CoFe$_{2}$Pt$_{2}$ (space group C2/m) by r²SCAN → average QTAIM atomic volume of Fe 10.3 Å3, average QTAIM atomic volume of Co 11.0 Å3, average QTAIM atomic volume of Pt 17.7 Å3
ZrTiSi4 (space group Amm2) by r²SCAN → V$_{zz}$(Zr) 1.21 ×10²¹ V/m², Zr quadrupolar asymmetry parameter η$_{Q}$ 0.62, absolute value of the nuclear quadrupole coupling constant of zirconium 5.16 MHz, highest Zr NQR frequency 1.45 MHz, V$_{zz}$(Ti) -0.93 ×10²¹ V/m², Ti quadrupolar asymmetry parameter η$_{Q}$ 0.45
AlSn$_{2}$Sr$_{3}$ (space group Pnma) by r²SCAN → minimum Al–Sn interatomic distance 2.76 Å, minimum Sr–Al interatomic distance 3.27 Å, minimum Sr–Sn interatomic distance 3.39 Å
Sr2InIO6 (space group C2/m) by r²SCAN → volume per atom 14 A^3/atom
double perovskite Ba$_{2}$O$_{6}$SbY by HSE → calculated lowest direct bandgap 5.73 eV, calculated energy gap including spin-orbit interaction 5.73 eV, calculated direct band gap with SOC 5.73 eV
O$_{9}$P$_{2}$SrV$_{2}$ (space group Pnma) by r²SCAN+U → E above hull 0.0 meV atom⁻¹, mass density 3.73 g/cm^3
Li$_{5}$ScSn$_{6}$ (space group P2/m) by r²SCAN → unscreened Drude plasma frequency ħω_p 5.09 eV, smallest principal Drude plasma energy ħω_p 4.41 eV, lowest volume plasmon energy E$_{p}$ 13.64 eV, quasi-static Q$_{LSPR}$ (−ε$_{1}$/ε$_{2}$) at 633 nm 0.64, solar energy absorption of an opaque layer 30 %, VLT (10 nm film) 21 %
HfRhPdGa (space group F-43m) by r²SCAN → DOS at the Fermi level (SOC included) 0.58 per eV per atom
SrIrCuAl5 (space group Imm2) by r²SCAN → R(450 nm) 56 %, R(550 nm) 58 %, R(633 nm) 61 %, R(650 nm) 61 %
C$_{22}$H$_{34}$Co$_{2}$N$_{2}$O$_{20}$ (space group P$\bar{1}$) by HSE → calculated lowest direct bandgap 3.78 eV
C$_{15}$H$_{14}$N$_{2}$O$_{5}$W (space group P2$_{1}$) by r²SCAN+rVV10 → electron occupation of the 2p subshell per carbon atom 2.6, occupied C 2p band center relative to the valence band maximum -5.31 eV, electron occupation of the 2p subshell per oxygen atom 4.4, occupied O 2p band center relative to the valence band maximum -6.37 eV
La2Rh4ZnSb3 (space group P-4m2) by r²SCAN → enthalpy of formation -0.9 eV/atom
Fe6RhIr3 (space group P21/m) by r²SCAN → saturation magnetization 2.02 T, spin polarization ratio at the Fermi level -59 %
AcAl$_{5}$Rh$_{2}$ (space group Immm) by r²SCAN → enthalpy of formation -0.8 eV/atom
La$_{4}$N$_{5}$Nb (space group I4) by r²SCAN → L* value 49, redness (a*) -4, CIELAB yellow-blue coordinate b* -11, CIELAB chroma 12
moganite-type aluminium orthophosphate (space group P2/c) by r²SCAN → elastic shear modulus 23.8 GPa, elastic modulus (E) 53.3 GPa, ν 0.12, mass density 2.62 g/cm^3, bulk modulus 22.4 GPa, A^U 1.2; vs measured: AlPO4 (berlinite, P3121): shear modulus = 33 GPa (single crystal, 298 K, isotropic average), bulk modulus = 36 GPa (single crystal, isothermal, K' assumed 4, diamond anvil cell XRD); AlPO4 (phase not stated): density = 2.56 g/cm³ (296 K); AlPO4 (α-quartz type, P3121): Poisson's ratio = 0.09 (298 K, Hill average from single-crystal constants, ultrasonic pulse)